| crystal | symmetry | case | method | remark | result |
|---|---|---|---|---|---|
| w-AlN | - | complex of Li at the Al position and a H interstitial defect (Li(Al)–Hᵢ), charge 0, spin 1/2, about Cs symmetry, nucleus: N with 4 Al at 1.88 to 1.90 Å, 2.9 Å from the atom with the most spin, mean of 2 alike | PBEsol on HSE06 geometries | - | a_iso(¹⁴N) 1.58 MHz; ¹⁴N anisotropic hyperfine constant b (A∥ = a + 2b) 2.98 MHz; C_Q(¹⁴N) 0.22 MHz; integrated spin magnetization in the atom's Voronoi volume 0.055 electrons |
| wurtzite GaN | P6₃mc, hexagonal | complex of In at the Ga position and a F interstitial defect (In(Ga)–Fᵢ), charge 0, spin 1/2, about C1 symmetry, nucleus: N with 3 Ga at 1.90 to 1.99 Å and 1 F at 2.19 Å, with the most spin | PBEsol on HSE06 geometries | this charge is never the stable one | a_iso(¹⁴N) 24.9 MHz; ¹⁴N anisotropic hyperfine constant b (A∥ = a + 2b) 35.4 MHz; C_Q(¹⁴N) 3.49 MHz; integrated spin magnetization in the atom's Voronoi volume 0.750 electrons |
| h-BN | P63/mmc | Al on B's site next to Si on B's site, at the measured lattice, charge 0, spin 1/2, about C1 symmetry, nucleus: N with 1 B at 1.41 Å, 1 Si at 1.68 Å and 1 Al at 1.75 Å, 1.68 Å from the atom with the most spin | r²SCAN on HSE06 geometries | in a test radical the isotropic part was over 25% off the all-electron value | a_iso(¹⁴N) 16.7 MHz; ¹⁴N anisotropic hyperfine constant b (A∥ = a + 2b) 5.33 MHz |